DFT results

compound & system & functional & remark & result \\
\hline
amorphous SiO₂ with a surface F density of 4.1 nm⁻² & reaction MoCl5 → MoCl4* + Cl* (opening one of the surface's Si-O bonds), 1.45 nm² of surface per supercell & r2SCAN+rVV10 & not checked against measurements; one patch of a glass that a learned potential made; the slab has a lower form & ΔE, separated reactants → adsorbed products -0.52 eV \\
surface decomposition of Ti(CH₃)Cl* to Ti(CH₃)* + Cl* on the Si termination of TiSi₂(111) in the C54 phase & - & RPBE//rev-vdW-DF2 & this method puts whole depositions too far uphill & energy change of the surface reaction, each species adsorbed on its own 0.53 eV \\
surface reaction MoF_ad → Mo_ad + F_ad on C/Mo(110) (C precoverage 8.9 atoms nm⁻²) & slab area 1.12 × 10⁻¹⁴ cm² per cell & r2SCAN+rVV10//rev-vdW-DF2 & this method puts whole depositions too far uphill; the surface itself rearranges; the layer rearranges into a higher form than its reference, and a lower one may exist; the layer rearranges into a lower form than its reference; the layer has a lower arrangement that the search missed; may include a further rebuilding of the surface & energy change of the surface reaction, each species adsorbed on its own -0.24 eV \\
breakdown of CHNH₂ already adsorbed on Al/Co-terminated CoAl(110) into NH₂* and CH* & - & r2SCAN+rVV10//rev-vdW-DF2 & not checked against measurements; the slab's lower magnetic state isn't used & energy change of the surface reaction, each species adsorbed on its own -0.67 eV \\
otherwise clean Ge(001)-2×1, with its top layer of Si & reaction Cl* + H* → HCl(g) (recombinative desorption) at the two atoms of one dimer (Si-Cl and Si-H), 2.56 nm² cell & r2SCAN+rVV10 & not checked against measurements & reaction energy including product desorption 2.95 eV; surface reaction energy excluding product desorption 2.79 eV; desorption energy of the gas-phase product 0.17 eV \\
Si(100)-(2×1):H with one H per dimer atom & reaction Si-H* + SiHCl3 → Si-SiHCl2* + HCl, 1.18 nm² of surface per supercell & HSE06-D3(BJ)//r2SCAN+rVV10 & not checked against measurements & ΔE, separated reactants → adsorbed products 0.15 eV; ΔE_rxn (separated reactants → separated products) 0.33 eV; E_des of the gaseous product 0.18 eV \\
the reaction CH3C(CH)(O)C(CH)CH2* → CH3C(O)C(CH)CH2* + CH* on Ru(10-11) & - & optB88-vdW//rev-vdW-DF2 & not checked against measurements & energy change of the surface reaction, each species adsorbed on its own -1.46 eV \\
the reaction CHCNCH* → CHNC* + CH* on Ir(111) & - & RPBE//rev-vdW-DF2 & not checked against measurements & energy change of the surface reaction, each species adsorbed on its own 0.02 eV \\
AlAs(110) surface without adsorbates & reaction In(CH3)3(g) → In(CH3)2* + CH3* (dissociative adsorption; In(CH3)2 goes to the As atom and CH3 to the Al atom) at two bonded surface atoms (bare Al and bare As), slab model with a 1.36 nm² lateral cell & rev-vdW-DF2//r2SCAN+rVV10 & not checked against measurements & reaction energy ΔE, separated reactants → product -1.83 eV \\
H-elimination step cyclo[CCCH₂CHCHCCHCH]* → cyclo[CCCH₂CHCCCHCH]* + H* on an IrAl(110) slab with Al/Ir termination & - & optB88-vdW//rev-vdW-DF2 & not checked against measurements & energy change of the surface reaction, each species adsorbed on its own -0.20 eV \\
fluorinated β-Ga₂O₃(010) with 11.6 F/nm² & ligand transfer F* + AlCl(CH3)2 → Cl* + AlF(CH3)2, which hands Cl to a top Ga atom (originally bonded to 3 F and 2 O; already with 2 Cl in place of as many F), periodic surface cell, 1.37 nm² in area & rev-vdW-DF2//r2SCAN+rVV10 & not checked against measurements; other bonds change too; the ligand ends on another atom; the surface is metastable, as it has a lower form & ΔE_rxn (separated reactants → separated products) -0.58 eV; desorption energy of the volatile product 0.89 eV \\
SiN:H (amorphous, H content 20 at.%, model Si₄₄N₆₂H₂₆) & reaction Si-H + H2 → Si-H + H2 of one molecule with one Si-H bond, attack at Si bearing 1 H and 3 N, leaving H attached to 1 Si, one 1.45 Å bond chosen as representative & r2SCAN on r2SCAN+rVV10 geometries & the same calculation in r2SCAN+rVV10 missed its lab check on reaction energies; the glass is a bond-switching model; an exchange, so it measures only a rearrangement of the glass & E_products − E_reactants (free molecule and empty glass as reactants, byproduct removed to the gas phase) 0.00 eV \\
hydroxylated m-ZrO₂(1̄11) surface (4.5 bridging OH/nm²) & reaction O-H* + Hf(MeCp)2Me2 → O-Hf(MeCp)2Me* + CH4 (Hf(MeCp)2Me2 = dimethylbis(methylcyclopentadienyl)hafnium), 1.33 nm² of surface per supercell & rev-vdW-DF2//r2SCAN+rVV10 & not checked against measurements & ΔE, separated reactants → adsorbed products -2.46 eV; ΔE_rxn (separated reactants → separated products) -2.40 eV; E_des of the gaseous product 0.05 eV \\
reaction Pt(MeCp)(CH3)2* → Pt(CH3)2* + (MeCp)* on Si-terminated PtSi(011) (axes b < a < c) & - & optB88-vdW//rev-vdW-DF2 & this method puts whole depositions too far uphill; a pose with a barely broken bond is lower & energy change of the surface reaction, each species adsorbed on its own -0.54 eV \\
reaction Ti(NH3)Cp2* → Ti(NH3)(Cp)* + (Cp)* on N/Ti-terminated TiN(100) & - & optB88-vdW//rev-vdW-DF2 & this method puts whole depositions too far uphill & energy change of the surface reaction, each species adsorbed on its own -0.01 eV \\
dissociation of adsorbed CH₂CHCHCH₂ into adsorbed CH₂CHCCH₂ and H on Rh(111) & - & r2SCAN+rVV10//rev-vdW-DF2 & not checked against measurements; the slab's lower magnetic state isn't used & energy change of the surface reaction, each species adsorbed on its own -0.06 eV \\
dissociation of adsorbed CH₃CCH into adsorbed CH₂CCH and H on W(110) & - & rev-vdW-DF2 & not checked against measurements & energy change of the surface reaction, each species adsorbed on its own 0.09 eV \\
splitting of C₂H₅* into CH₃* and CH₂* on the NbSi₂(101̄2) surface with silicon as the outermost layer & - & r2SCAN+rVV10//rev-vdW-DF2 & not checked against measurements & energy change of the surface reaction, each species adsorbed on its own -0.28 eV \\
SiF dissociation step on Co/Si-terminated CoSi(100) (SiF(a) → F(a) + Si(a)) & - & RPBE//rev-vdW-DF2 & not checked against measurements & energy change of the surface reaction, each species adsorbed on its own 0.08 eV \\
the reaction CH2C(CH2)OH* → CH2C(CH2)O* + H* on Cu(111) & - & optB88-vdW//rev-vdW-DF2 & not checked against measurements & energy change of the surface reaction, each species adsorbed on its own 0.08 eV \\
disordered RuO₂ layer on Ru(0001), with 3.8 OH per nm² (a model of ruthenium's native oxide) & reaction [C2H3O2]* + Hf(NMe2)4 → NMe2* + [C2H3O2]Hf(NMe2)3* (Hf(NMe2)4 = tetrakis(dimethylamido)hafnium) at a full inhibitor layer of acetic acid (bound by AcOH + OH* → C2H3O2* + H2O; 3.8 per nm²), 1.57 nm² of surface per supercell & rev-vdW-DF2//r2SCAN+rVV10 & not checked against measurements; its electronic state is in doubt; one patch of a glass that a learned potential made; other bonds change too & ΔE, separated reactants → adsorbed products -1.28 eV \\
amorphous Al₂O₃ with 7.2 OH/nm² & reaction O-H* + Mo(NMe2)4 → O-Mo(NMe2)3* + HNMe2 (Mo(NMe2)4 = tetrakis(dimethylamido)molybdenum) at a full inhibitor layer of bis(dimethylamino)dimethylsilane (bound by SiMe2(NMe2)2 + H* → SiC4H12N* + C2H7N; 1.8 per nm²), 1.11 nm² of surface per supercell & optB88-vdW//r2SCAN+rVV10 & not checked against measurements; its electronic state is in doubt; one patch of a glass that a learned potential made; the slab has a lower form & ΔE, separated reactants → adsorbed products -0.11 eV \\
surface reaction AlH(CH₃)I_ads → Al(CH₃)I_ads + H_ads on Al₃Sc(111), Al/Sc termination & - & optB88-vdW//rev-vdW-DF2 & this method puts whole depositions too far uphill & energy change of the surface reaction, each species adsorbed on its own -0.33 eV \\
amorphous silicon oxycarbide with 9% C and no H (modelled as Si42C10O64) & reaction Si-O + H2O → Si-OH + H-O of one molecule with one Si-O bond, lowest found in a search over such bonds & r2SCAN+rVV10 & this method missed its lab check on reaction energies; the glass is a bond-switching model & ΔrE relative to the infinitely separated molecule and glass, negative if exoergic -1.63 eV \\
transfer of one I atom from adsorbed SiI₂N(C(CH₃)(NCH(CH₃)₂))(CH(CH₃)₂) to the Ni-terminated δ-Ni₂Si(100) surface (cell axes b < a < c) to leave adsorbed SiIN(C(CH₃)(NCH(CH₃)₂))(CH(CH₃)₂) & - & optB88-vdW//rev-vdW-DF2 & not checked against measurements & energy change of the surface reaction, each species adsorbed on its own -1.12 eV \\
SiHI(a) → SiI(a) + H(a) on the Si-terminated (112) face of the tetragonal polymorph of WSi₂ & - & optB88-vdW//rev-vdW-DF2 & not checked against measurements & energy change of the surface reaction, each species adsorbed on its own -0.19 eV \\
hydrogenated amorphous silicon carbon nitride (SiCN:H) with 39 at.% H (model composition Si₃₆N₂₂C₂₈H₅₄) & reaction Si-CH3 + H2O → Si-OH + CH4 of one molecule with one Si-CH3 bond, for cleavage of one typical 1.87 Å bond between the attacked Si center with 1 H and 3 C ligands and a leaving C connected to 3 H and 1 Si at 105, 113 and 114 degrees to that bond & PBE0-D3(BJ) on r2SCAN+rVV10 geometries & the same calculation in r2SCAN+rVV10 missed its lab check on reaction energies; the glass is a bond-switching model & E_products − E_reactants (free molecule and empty glass as reactants, byproduct removed to the gas phase) -1.13 eV \\
surface reaction CH₂NH₂_ads → CHNH₂_ads + H_ads on HfN(100), Hf/N termination & - & optB88-vdW//rev-vdW-DF2 & not checked against measurements; the program warned about an electronic state & energy change of the surface reaction, each species adsorbed on its own 1.01 eV \\
amorphous MgAl2O4 & reaction Al-O + H2O → Al-OH + H-O of one molecule with one Al-O bond, at one 1.82 Å bond picked as typical, with the attacked Al bonded to 5 O, and the leaving O to 2 Al and 1 Mg at angles of 98° and 116° to the bond & r2SCAN on r2SCAN+rVV10 geometries & the same calculation in r2SCAN+rVV10 missed its lab check on reaction energies; a learned potential made the glass; other bonds change too; the search is unsure in glasses with a metal; the molecule falls apart with no barrier; includes a lasting rearrangement of the glass & ΔrE relative to the infinitely separated molecule and glass, negative if exoergic 0.49 eV \\
hydroxylated rutile SnO2(110), with 4.7 terminal OH and 4.7 bridging OH per nm² & reaction OH* + BuSH → SBu* + H2O (BuSH = butanethiol), 1.29 nm² of surface per supercell & r2SCAN+rVV10 & not checked against measurements; sensitive to the slab's thickness & ΔE, separated reactants → adsorbed products -0.72 eV; ΔE_rxn (separated reactants → separated products) -0.14 eV; E_des of the gaseous product 0.58 eV \\
H-terminated Si₀.₇₅Ge₀.₂₅(001)-(2×1) apart from the reaction site, pseudomorphically strained to Si (−1.0%) & reaction Cl* + H* → HCl(g) (recombinative desorption) at the two atoms of one dimer (Si-Cl and Si-H), slab model with a 2.36 nm² lateral cell & HSE06-D3(BJ)//r2SCAN+rVV10 & not checked against measurements; one random arrangement of the alloy & reaction energy including product desorption 2.98 eV; surface reaction energy excluding product desorption 2.70 eV; desorption energy of the gas-phase product 0.29 eV \\
reaction Mo((CH3)3CNH)((CH3)3CN)(NH2)* → Mo((CH3)3CN)(NH2)* + (CH3)3CNH* on Mo/N-terminated β-Mo2N(001) & - & RPBE//rev-vdW-DF2 & this method puts whole depositions too far uphill; the program warned about an electronic state & energy change of the surface reaction, each species adsorbed on its own -0.09 eV \\